interstitial O near the interface of SiO2 on the polar faces of 4H-SiC (model 3), 0.7 Å into the amorphous SiO2 from interface 1, the Si face, (0001), of 4H-SiC against SiO2, bonded to 1 C + 1 Si at charge +2, bonded to 2 Si at charge -2 by TASK (remark: one site in one model; the same calculation in HSE06 missed its lab check) => thermodynamic transition level ε(+2/0) relative to the 4H-SiC valence band maximum 0.04 eV